gaseous VHEt3, name: triethylhydridovanadium / binary-encounter-Bethe (BEB) theory on G0W0 levels//ωB97X-D3(BJ) (remark: not checked against measurements) / total electron-impact ionization cross section Q$_{ion}$(8 eV) 0.00692 Å² / total electron-impact ionization cross section Q$_{ion}$(10 eV) 0.332 Å² / total electron-impact ionization cross section Q$_{ion}$(12 eV) 1.34 Å² / total electron-impact ionization cross section Q$_{ion}$(15 eV) 3.88 Å² / total electron-impact ionization cross section Q$_{ion}$(20 eV) 9.34 Å² / total electron-impact ionization cross section Q$_{ion}$(30 eV) 17.0 Å²
gaseous ZrCp, name: (cyclopentadienyl)zirconium / binary-encounter-Bethe (BEB) theory on G0W0 levels//ωB97X-D3(BJ) (remark: not checked against measurements; a ground state's spin is unsure) / total electron-impact ionization cross section Q$_{ion}$(8 eV) 2.16 Å² / total electron-impact ionization cross section Q$_{ion}$(10 eV) 4.00 Å² / total electron-impact ionization cross section Q$_{ion}$(12 eV) 5.81 Å² / total electron-impact ionization cross section Q$_{ion}$(15 eV) 8.44 Å² / total electron-impact ionization cross section Q$_{ion}$(20 eV) 12.3 Å² / total electron-impact ionization cross section Q$_{ion}$(30 eV) 17.1 Å²
gaseous Zn(dmp)2, name: bis(3-dimethylaminopropyl)zinc / binary-encounter-Bethe (BEB) theory on Hartree-Fock orbitals with an ωB97M-V threshold (remark: not checked against measurements) / total electron-impact ionization cross section Q$_{ion}$(8 eV) 0.114 Å² / total electron-impact ionization cross section Q$_{ion}$(10 eV) 0.798 Å² / total electron-impact ionization cross section Q$_{ion}$(12 eV) 1.75 Å² / total electron-impact ionization cross section Q$_{ion}$(15 eV) 4.55 Å² / total electron-impact ionization cross section Q$_{ion}$(20 eV) 11.3 Å² / total electron-impact ionization cross section Q$_{ion}$(30 eV) 21.9 Å²
gaseous MoCp(CO)2, name: dicarbonyl(cyclopentadienyl)molybdenum / binary-encounter-Bethe (BEB) theory on G0W0 levels//ωB97X-D3(BJ) (remark: not checked against measurements) / total electron-impact ionization cross section Q$_{ion}$(8 eV) 0.346 Å² / total electron-impact ionization cross section Q$_{ion}$(10 eV) 1.48 Å² / total electron-impact ionization cross section Q$_{ion}$(12 eV) 2.98 Å² / total electron-impact ionization cross section Q$_{ion}$(15 eV) 5.35 Å² / total electron-impact ionization cross section Q$_{ion}$(20 eV) 10.4 Å² / total electron-impact ionization cross section Q$_{ion}$(30 eV) 17.6 Å²
gaseous GeMe, name: methylgermanium / binary-encounter-Bethe (BEB) theory on G0W0 levels//ωB97X-D3(BJ) (remark: not checked against measurements) / total electron-impact ionization cross section Q$_{ion}$(8 eV) 0.255 Å² / total electron-impact ionization cross section Q$_{ion}$(10 eV) 0.849 Å² / total electron-impact ionization cross section Q$_{ion}$(12 eV) 1.63 Å² / total electron-impact ionization cross section Q$_{ion}$(15 eV) 2.66 Å² / total electron-impact ionization cross section Q$_{ion}$(20 eV) 4.52 Å² / total electron-impact ionization cross section Q$_{ion}$(30 eV) 6.67 Å²
gaseous W(vtms)(CO)4, name: tetracarbonyl(vinyltrimethylsilane)tungsten / binary-encounter-Bethe (BEB) theory on G0W0 levels//ωB97X-D3(BJ) (remark: not checked against measurements) / total electron-impact ionization cross section Q$_{ion}$(8 eV) 0.220 Å² / total electron-impact ionization cross section Q$_{ion}$(10 eV) 1.48 Å² / total electron-impact ionization cross section Q$_{ion}$(12 eV) 2.93 Å² / total electron-impact ionization cross section Q$_{ion}$(15 eV) 5.96 Å² / total electron-impact ionization cross section Q$_{ion}$(20 eV) 13.8 Å² / total electron-impact ionization cross section Q$_{ion}$(30 eV) 25.3 Å²
gaseous MgH(NEt2), name: (diethylamido)hydridomagnesium / binary-encounter-Bethe (BEB) theory on G0W0 levels//ωB97X-D3(BJ) (remark: not checked against measurements) / total electron-impact ionization cross section Q$_{ion}$(8 eV) 0.0754 Å² / total electron-impact ionization cross section Q$_{ion}$(10 eV) 0.532 Å² / total electron-impact ionization cross section Q$_{ion}$(12 eV) 1.39 Å² / total electron-impact ionization cross section Q$_{ion}$(15 eV) 3.47 Å² / total electron-impact ionization cross section Q$_{ion}$(20 eV) 7.56 Å² / total electron-impact ionization cross section Q$_{ion}$(30 eV) 13.2 Å²
gaseous VH(NHMe)3, name: hydridotris(methylamido)vanadium / binary-encounter-Bethe (BEB) theory on Hartree-Fock orbitals with an ωB97M-V threshold (remark: not checked against measurements; its ionization threshold is unsure) / total electron-impact ionization cross section Q$_{ion}$(8 eV) 0.0429 Å² / total electron-impact ionization cross section Q$_{ion}$(10 eV) 0.246 Å² / total electron-impact ionization cross section Q$_{ion}$(12 eV) 1.04 Å² / total electron-impact ionization cross section Q$_{ion}$(15 eV) 2.76 Å² / total electron-impact ionization cross section Q$_{ion}$(20 eV) 6.77 Å² / total electron-impact ionization cross section Q$_{ion}$(30 eV) 12.8 Å²
gaseous ZrCp(NH2)2, name: diamido(cyclopentadienyl)zirconium / binary-encounter-Bethe (BEB) theory on G0W0 levels//ωB97X-D3(BJ) (remark: not checked against measurements) / total electron-impact ionization cross section Q$_{ion}$(8 eV) 0.658 Å² / total electron-impact ionization cross section Q$_{ion}$(10 eV) 1.68 Å² / total electron-impact ionization cross section Q$_{ion}$(12 eV) 3.32 Å² / total electron-impact ionization cross section Q$_{ion}$(15 eV) 6.24 Å² / total electron-impact ionization cross section Q$_{ion}$(20 eV) 11.3 Å² / total electron-impact ionization cross section Q$_{ion}$(30 eV) 18.0 Å²
gaseous SiH2(thf), name: dihydrido(tetrahydrofuran)silicon / binary-encounter-Bethe (BEB) theory on G0W0 levels//ωB97X-D3(BJ) (remark: not checked against measurements) / total electron-impact ionization cross section Q$_{ion}$(8 eV) 0.225 Å² / total electron-impact ionization cross section Q$_{ion}$(10 eV) 1.09 Å² / total electron-impact ionization cross section Q$_{ion}$(12 eV) 2.06 Å² / total electron-impact ionization cross section Q$_{ion}$(15 eV) 3.90 Å² / total electron-impact ionization cross section Q$_{ion}$(20 eV) 7.53 Å² / total electron-impact ionization cross section Q$_{ion}$(30 eV) 12.8 Å²
gaseous Fe(dmbd)(CO)3, name: tricarbonyl(2,3-dimethylbutadiene)iron / binary-encounter-Bethe (BEB) theory on G0W0 levels//ωB97X-D3(BJ) (remark: not checked against measurements) / total electron-impact ionization cross section Q$_{ion}$(8 eV) 0.00372 Å² / total electron-impact ionization cross section Q$_{ion}$(10 eV) 0.586 Å² / total electron-impact ionization cross section Q$_{ion}$(12 eV) 1.49 Å² / total electron-impact ionization cross section Q$_{ion}$(15 eV) 3.43 Å² / total electron-impact ionization cross section Q$_{ion}$(20 eV) 8.99 Å² / total electron-impact ionization cross section Q$_{ion}$(30 eV) 18.0 Å²
gaseous NbI3, name: niobium triiodide / binary-encounter-Bethe (BEB) theory on G0W0 levels//ωB97X-D3(BJ) (remark: not checked against measurements) / total electron-impact ionization cross section Q$_{ion}$(8 eV) 0.0239 Å² / total electron-impact ionization cross section Q$_{ion}$(10 eV) 0.430 Å² / total electron-impact ionization cross section Q$_{ion}$(12 eV) 2.78 Å² / total electron-impact ionization cross section Q$_{ion}$(15 eV) 7.40 Å² / total electron-impact ionization cross section Q$_{ion}$(20 eV) 12.9 Å² / total electron-impact ionization cross section Q$_{ion}$(30 eV) 19.0 Å²
gaseous MoCl(PMe3), name: chloro(trimethylphosphine)molybdenum / binary-encounter-Bethe (BEB) theory on G0W0 levels//ωB97X-D3(BJ) (remark: not checked against measurements) / total electron-impact ionization cross section Q$_{ion}$(8 eV) 0.218 Å² / total electron-impact ionization cross section Q$_{ion}$(10 eV) 1.30 Å² / total electron-impact ionization cross section Q$_{ion}$(12 eV) 3.19 Å² / total electron-impact ionization cross section Q$_{ion}$(15 eV) 6.33 Å² / total electron-impact ionization cross section Q$_{ion}$(20 eV) 11.8 Å² / total electron-impact ionization cross section Q$_{ion}$(30 eV) 18.8 Å²
gaseous YCp2, name: bis(cyclopentadienyl)yttrium / binary-encounter-Bethe (BEB) theory on G0W0 levels//ωB97X-D3(BJ) (remark: not checked against measurements) / total electron-impact ionization cross section Q$_{ion}$(8 eV) 1.75 Å² / total electron-impact ionization cross section Q$_{ion}$(10 eV) 3.40 Å² / total electron-impact ionization cross section Q$_{ion}$(12 eV) 5.41 Å² / total electron-impact ionization cross section Q$_{ion}$(15 eV) 8.93 Å² / total electron-impact ionization cross section Q$_{ion}$(20 eV) 15.0 Å² / total electron-impact ionization cross section Q$_{ion}$(30 eV) 23.2 Å²
gaseous Ti(NMe2), name: (dimethylamido)titanium / binary-encounter-Bethe (BEB) theory on G0W0 levels//ωB97X-D3(BJ) (remark: not checked against measurements; a ground state's spin is unsure) / total electron-impact ionization cross section Q$_{ion}$(8 eV) 0.701 Å² / total electron-impact ionization cross section Q$_{ion}$(10 eV) 1.90 Å² / total electron-impact ionization cross section Q$_{ion}$(12 eV) 3.03 Å² / total electron-impact ionization cross section Q$_{ion}$(15 eV) 4.72 Å² / total electron-impact ionization cross section Q$_{ion}$(20 eV) 7.69 Å² / total electron-impact ionization cross section Q$_{ion}$(30 eV) 11.4 Å²
gaseous MoCpH(CO), name: carbonyl(cyclopentadienyl)hydridomolybdenum / binary-encounter-Bethe (BEB) theory on G0W0 levels//ωB97X-D3(BJ) (remark: not checked against measurements) / total electron-impact ionization cross section Q$_{ion}$(8 eV) 0.479 Å² / total electron-impact ionization cross section Q$_{ion}$(10 eV) 1.49 Å² / total electron-impact ionization cross section Q$_{ion}$(12 eV) 3.11 Å² / total electron-impact ionization cross section Q$_{ion}$(15 eV) 5.73 Å² / total electron-impact ionization cross section Q$_{ion}$(20 eV) 10.5 Å² / total electron-impact ionization cross section Q$_{ion}$(30 eV) 17.0 Å²
gaseous Al(OH2), name: aquaaluminium / binary-encounter-Bethe (BEB) theory on G0W0 levels//ωB97X-D3(BJ) (remark: not checked against measurements; a structure keeps a stray imaginary mode) / total electron-impact ionization cross section Q$_{ion}$(8 eV) 1.89 Å² / total electron-impact ionization cross section Q$_{ion}$(10 eV) 3.03 Å² / total electron-impact ionization cross section Q$_{ion}$(12 eV) 4.16 Å² / total electron-impact ionization cross section Q$_{ion}$(15 eV) 5.36 Å² / total electron-impact ionization cross section Q$_{ion}$(20 eV) 6.66 Å² / total electron-impact ionization cross section Q$_{ion}$(30 eV) 7.87 Å²
gaseous YH(NMe2)2, name: bis(dimethylamido)hydridoyttrium / binary-encounter-Bethe (BEB) theory on Hartree-Fock orbitals with an ωB97M-V threshold (remark: not checked against measurements) / total electron-impact ionization cross section Q$_{ion}$(8 eV) 0.0376 Å² / total electron-impact ionization cross section Q$_{ion}$(10 eV) 0.705 Å² / total electron-impact ionization cross section Q$_{ion}$(12 eV) 1.90 Å² / total electron-impact ionization cross section Q$_{ion}$(15 eV) 4.05 Å² / total electron-impact ionization cross section Q$_{ion}$(20 eV) 8.44 Å² / total electron-impact ionization cross section Q$_{ion}$(30 eV) 14.7 Å²
gaseous Au(CO), name: carbonylgold / binary-encounter-Bethe (BEB) theory on G0W0 levels//ωB97X-D3(BJ) (remark: not checked against measurements) / total electron-impact ionization cross section Q$_{ion}$(8 eV) 0.0384 Å² / total electron-impact ionization cross section Q$_{ion}$(10 eV) 0.327 Å² / total electron-impact ionization cross section Q$_{ion}$(12 eV) 0.833 Å² / total electron-impact ionization cross section Q$_{ion}$(15 eV) 2.10 Å² / total electron-impact ionization cross section Q$_{ion}$(20 eV) 4.08 Å² / total electron-impact ionization cross section Q$_{ion}$(30 eV) 6.92 Å²
gaseous SnMe3(NiPr2), name: (diisopropylamido)trimethyltin / binary-encounter-Bethe (BEB) theory on G0W0 levels//ωB97X-D3(BJ) (remark: not checked against measurements) / total electron-impact ionization cross section Q$_{ion}$(8 eV) 0.0857 Å² / total electron-impact ionization cross section Q$_{ion}$(10 eV) 0.496 Å² / total electron-impact ionization cross section Q$_{ion}$(12 eV) 1.64 Å² / total electron-impact ionization cross section Q$_{ion}$(15 eV) 5.16 Å² / total electron-impact ionization cross section Q$_{ion}$(20 eV) 13.3 Å² / total electron-impact ionization cross section Q$_{ion}$(30 eV) 24.7 Å²
gaseous Ti(NEt2)2, name: bis(diethylamido)titanium / binary-encounter-Bethe (BEB) theory on G0W0 levels//ωB97X-D3(BJ) (remark: not checked against measurements) / total electron-impact ionization cross section Q$_{ion}$(8 eV) 0.545 Å² / total electron-impact ionization cross section Q$_{ion}$(10 eV) 1.76 Å² / total electron-impact ionization cross section Q$_{ion}$(12 eV) 3.17 Å² / total electron-impact ionization cross section Q$_{ion}$(15 eV) 6.82 Å² / total electron-impact ionization cross section Q$_{ion}$(20 eV) 14.3 Å² / total electron-impact ionization cross section Q$_{ion}$(30 eV) 24.9 Å²
gaseous SnMe2(OH), name: hydroxodimethyltin / binary-encounter-Bethe (BEB) theory on G0W0 levels//ωB97X-D3(BJ) (remark: not checked against measurements) / total electron-impact ionization cross section Q$_{ion}$(8 eV) 0.0217 Å² / total electron-impact ionization cross section Q$_{ion}$(10 eV) 0.315 Å² / total electron-impact ionization cross section Q$_{ion}$(12 eV) 0.910 Å² / total electron-impact ionization cross section Q$_{ion}$(15 eV) 2.27 Å² / total electron-impact ionization cross section Q$_{ion}$(20 eV) 5.29 Å² / total electron-impact ionization cross section Q$_{ion}$(30 eV) 9.31 Å²
gaseous Mo(C6H6), name: (benzene)molybdenum / binary-encounter-Bethe (BEB) theory on Hartree-Fock orbitals with an ωB97M-V threshold (remark: not checked against measurements) / total electron-impact ionization cross section Q$_{ion}$(8 eV) 1.53 Å²
gaseous Mo(NH2)4, name: tetraamidomolybdenum / binary-encounter-Bethe (BEB) theory on G0W0 levels//ωB97X-D3(BJ) (remark: not checked against measurements) / total electron-impact ionization cross section Q$_{ion}$(8 eV) 0.651 Å² / total electron-impact ionization cross section Q$_{ion}$(10 eV) 1.54 Å² / total electron-impact ionization cross section Q$_{ion}$(12 eV) 2.97 Å² / total electron-impact ionization cross section Q$_{ion}$(15 eV) 5.40 Å² / total electron-impact ionization cross section Q$_{ion}$(20 eV) 9.48 Å² / total electron-impact ionization cross section Q$_{ion}$(30 eV) 14.7 Å²
gaseous In(OH2), name: aquaindium / binary-encounter-Bethe (BEB) theory on G0W0 levels//ωB97X-D3(BJ) (remark: not checked against measurements) / total electron-impact ionization cross section Q$_{ion}$(8 eV) 1.94 Å² / total electron-impact ionization cross section Q$_{ion}$(10 eV) 2.79 Å² / total electron-impact ionization cross section Q$_{ion}$(12 eV) 3.62 Å² / total electron-impact ionization cross section Q$_{ion}$(15 eV) 4.63 Å² / total electron-impact ionization cross section Q$_{ion}$(20 eV) 5.86 Å² / total electron-impact ionization cross section Q$_{ion}$(30 eV) 7.40 Å²
gaseous SnH2(tBu), name: (tert-butyl)dihydridotin / binary-encounter-Bethe (BEB) theory on G0W0 levels//ωB97X-D3(BJ) (remark: not checked against measurements) / total electron-impact ionization cross section Q$_{ion}$(8 eV) 0.0287 Å² / total electron-impact ionization cross section Q$_{ion}$(10 eV) 0.477 Å² / total electron-impact ionization cross section Q$_{ion}$(12 eV) 1.27 Å² / total electron-impact ionization cross section Q$_{ion}$(15 eV) 3.33 Å² / total electron-impact ionization cross section Q$_{ion}$(20 eV) 7.52 Å² / total electron-impact ionization cross section Q$_{ion}$(30 eV) 13.0 Å²
gaseous WCp(CO)2, name: dicarbonyl(cyclopentadienyl)tungsten / binary-encounter-Bethe (BEB) theory on G0W0 levels//ωB97X-D3(BJ) (remark: not checked against measurements; a ground state's spin is unsure) / total electron-impact ionization cross section Q$_{ion}$(8 eV) 0.186 Å² / total electron-impact ionization cross section Q$_{ion}$(10 eV) 1.25 Å² / total electron-impact ionization cross section Q$_{ion}$(12 eV) 2.74 Å² / total electron-impact ionization cross section Q$_{ion}$(15 eV) 4.98 Å² / total electron-impact ionization cross section Q$_{ion}$(20 eV) 9.91 Å² / total electron-impact ionization cross section Q$_{ion}$(30 eV) 17.0 Å²
gaseous IrCp(CO)(NCMe), name: (acetonitrile)(carbonyl)(cyclopentadienyl)iridium / binary-encounter-Bethe (BEB) theory on Hartree-Fock orbitals with an ωB97M-V threshold (remark: not checked against measurements) / total electron-impact ionization cross section Q$_{ion}$(8 eV) 0.130 Å² / total electron-impact ionization cross section Q$_{ion}$(10 eV) 0.660 Å² / total electron-impact ionization cross section Q$_{ion}$(12 eV) 1.76 Å² / total electron-impact ionization cross section Q$_{ion}$(15 eV) 3.81 Å² / total electron-impact ionization cross section Q$_{ion}$(20 eV) 8.42 Å² / total electron-impact ionization cross section Q$_{ion}$(30 eV) 16.0 Å²
gaseous Cr(CO)5, name: pentacarbonylchromium / binary-encounter-Bethe (BEB) theory on G0W0 levels//ωB97X-D3(BJ) (remark: not checked against measurements) / total electron-impact ionization cross section Q$_{ion}$(8 eV) 0.00491 Å² / total electron-impact ionization cross section Q$_{ion}$(10 eV) 0.586 Å² / total electron-impact ionization cross section Q$_{ion}$(12 eV) 1.17 Å² / total electron-impact ionization cross section Q$_{ion}$(15 eV) 2.03 Å² / total electron-impact ionization cross section Q$_{ion}$(20 eV) 5.24 Å² / total electron-impact ionization cross section Q$_{ion}$(30 eV) 11.2 Å²
gaseous Ni(C2H4)(CO), name: carbonyl(ethylene)nickel / binary-encounter-Bethe (BEB) theory on G0W0 levels//ωB97X-D3(BJ) (remark: not checked against measurements) / total electron-impact ionization cross section Q$_{ion}$(8 eV) 0.0893 Å² / total electron-impact ionization cross section Q$_{ion}$(10 eV) 0.688 Å² / total electron-impact ionization cross section Q$_{ion}$(12 eV) 1.34 Å² / total electron-impact ionization cross section Q$_{ion}$(15 eV) 2.46 Å² / total electron-impact ionization cross section Q$_{ion}$(20 eV) 4.93 Å² / total electron-impact ionization cross section Q$_{ion}$(30 eV) 8.78 Å²
gaseous Ni(vtms)(CO)2, name: dicarbonyl(vinyltrimethylsilane)nickel / binary-encounter-Bethe (BEB) theory on Hartree-Fock orbitals with an ωB97M-V threshold (remark: not checked against measurements; its ionization threshold is unsure) / total electron-impact ionization cross section Q$_{ion}$(8 eV) 0.0193 Å² / total electron-impact ionization cross section Q$_{ion}$(10 eV) 0.276 Å² / total electron-impact ionization cross section Q$_{ion}$(12 eV) 0.826 Å² / total electron-impact ionization cross section Q$_{ion}$(15 eV) 2.38 Å²
gaseous Ir(CO)4, name: tetracarbonyliridium / binary-encounter-Bethe (BEB) theory on G0W0 levels//ωB97X-D3(BJ) (remark: not checked against measurements) / total electron-impact ionization cross section Q$_{ion}$(8 eV) 0.112 Å² / total electron-impact ionization cross section Q$_{ion}$(10 eV) 0.459 Å² / total electron-impact ionization cross section Q$_{ion}$(12 eV) 1.35 Å² / total electron-impact ionization cross section Q$_{ion}$(15 eV) 2.68 Å² / total electron-impact ionization cross section Q$_{ion}$(20 eV) 5.78 Å² / total electron-impact ionization cross section Q$_{ion}$(30 eV) 11.3 Å²